First-principles data

SnS2 (tin(IV) sulfide), 2D sheet by HSE06+D3(BJ) -> theoretical band gap 2.43 eV